formula  space group  theory  T_c (isotropic Migdal–Eliashberg) [K]  experiment
InP3  R-3m, no. 166  isotropic Eliashberg theory in PBEsol  0.0  -
spinel CuRh2S4  Fd-3m  isotropic Eliashberg theory in r²SCAN  3.1  superconducting temperature = 4.8 K
TiTaRu2  Fm-3m, no. 225  isotropic Eliashberg theory in PBEsol  7.6  -
La3Ga  Pm-3m, no. 221  isotropic Eliashberg theory in r²SCAN  16.1  superconducting temperature = 5.84 K (Cu3Au type)
AcPdH3  Pm-3m, no. 221  isotropic Eliashberg theory in PBEsol  0.0  -
CaOs2Si2  I4/mmm, no. 139  isotropic Eliashberg theory in PBEsol  0.0  -
CaLa3P2Te2  R-3m, no. 166  isotropic Eliashberg theory in PBEsol  0.0  -
LiAl2  I4/mmm, no. 139  isotropic Eliashberg theory in PBEsol  0.9  -